Calculated properties

At the DFT (r2SCAN) level, Ti substituting for Y in YNbO4 (P2/c) (1 in 4) shows an a of 5.049 angstrom, a lattice parameter b of 5.524 angstrom, a c-axis lattice parameter of 5.215 angstrom, an average of the 8 shortest interatomic distances from the doping site of 2.342 angstrom and a relative variation of the volume per atom of -1.248 %.

At the rVV10 level, Ta substituting for W (site 1 of 4) in W4Se5Te3 (Cm) (1 in 8) shows an a of 27.73 angstrom, a lattice parameter b of 3.465 angstrom, a c-axis lattice parameter of 5.997 angstrom, an average of the 6 shortest interatomic distances from the doping site of 2.620 angstrom and a relative variation of the volume per atom of 0.586 %.

According to DFT-PBEsol, hexagonal YNi$_{4}$B (P6/mmm, No. 191) has an a of 4.915 angstrom, a c-axis lattice parameter of 6.868 angstrom, a ρ$_{calc}$ of 7.731 g/cm³, a mean nearest-neighbour (NN) spacing of 2.228 angstrom and a mean bond length at the Ni site for 2-fold coordination of 2.127 angstrom.

According to DFT-PBEsol, a Ga$_{Sc}$ center (site 2 of 3) in rhombohedral Y$_{3}$Sc$_{3}$InN$_{7}$ (R3m, No. 160) (1 of 9 replaced) has an a of 3.307 angstrom, a c-axis lattice parameter of 55.91 angstrom, an average of the 6 shortest interatomic distances from the doping site of 2.290 angstrom and a relative variation of the volume per atom of -0.466 %.